First-principles data

C12H11IO [P-1] was studied in r²SCAN+rVV10, where its electrons per atom (filled shells, I 5p) equals 4.9 and its band centre from the valence band top (filled shells, I 5p) equals -1.45 eV.

Within r2SCAN meta-GGA, Ta2V2C3 [C2/m] is found to have a states at the Fermi level per eV per atom of its element (Ta 5d) of 0.43, a states at the Fermi level per eV per atom of its element (V 3d) of 1.12 and a states at the Fermi level per eV per atom of its element (C 2p) of 0.094.